Q: What does r2SCAN+rVV10 give for SiH₃(OH) adsorbed on silanol-terminated α-cristobalite SiO₂(101), 4.9 single (non-geminal) silanols per nm² (coverage 0.61 per nm², intact) (remark: this method missed its lab check)?
A: The E_ad (negative values indicate attraction to the surface) is -0.73 eV.

Q: What does ωB97M-V//r2SCAN+rVV10 give for GeH₂ adsorbate on a hydroxylated α-Al₂O₃(0001) surface with a bridging OH coverage of 15.3 per nm² (coverage 0.73 per nm², intact) (remark: not checked against measurements)?
A: The E_ad (negative values indicate attraction to the surface) is -1.48 eV.

Q: What does RPA+rSE@PBEsol//r2SCAN+rVV10 give for HF adsorbed on chlorinated m-HfO₂(1̄11) (2.3 nm⁻² terminal Cl, 6.9 nm⁻² bridging Cl) (coverage 0.76 per nm², intact) (remark: not checked against measurements; at best metastable, as a reacted form is lower in r2SCAN+rVV10)?
A: The E_ad (negative values indicate attraction to the surface) is -0.36 eV.

Q: What does RPBE-D3//r2SCAN+rVV10 give for SiH₂I₂/Si(100)-(2×1)-F (one F bonded to each dimer atom) (coverage 0.85 per nm², intact) (remark: not checked against measurements; at best metastable, as a reacted form is lower in r2SCAN+rVV10)?
A: The E_ad (negative values indicate attraction to the surface) is -0.27 eV.

Q: What does rev-vdW-DF2 give for Mo(NMe2)4 adsorbed on TiN(111), with a full layer of O in the places of the next N, and H on one O in three (coverage 1.08 per nm², intact) (remark: not checked against measurements; an idealized termination; at best metastable, as a reacted form is lower in r2SCAN+rVV10)?
A: The E_ad (negative values indicate attraction to the surface) is -1.03 eV.

Task: estimate the r2SCAN+rVV10 result for AsH3 adsorbed on β-Si3N4(0001) with 6.0 NH2 and 6.0 NH per nm² (coverage 0.67 per nm², intact) (remark: not checked against measurements).
Answer: E_ad (negative values indicate attraction to the surface) -0.25 eV